Calculated properties

formula	symmetry	system	theory	result
ScTa11Nb20C16	P3m1	-	r²SCAN	density of states within about 0.4 eV of the Fermi level 0.381 states/eV per atom
TiNb2	I4/mmm	neutral Nb-on-Ti antisite, 27-atom cell	MS0	density of states within about 0.4 eV of the Fermi level 1.521 states/eV per atom
cubic TiMo₆Al	Pm3̄	Zn substitutional on Al (Zn_Al), 1 in 4	MACE-MPA-0 (machine-learned potential)	substitution energy 0.88 eV
monoclinic VSn₃S₆Se₂	Cm	neutral Sn vacancy (Vac_Sn) (next to 4 S and 2 Se), 24-atom cell, from the pure elements	PET-OMat-S (machine-learned potential)	formation energy 2.96 eV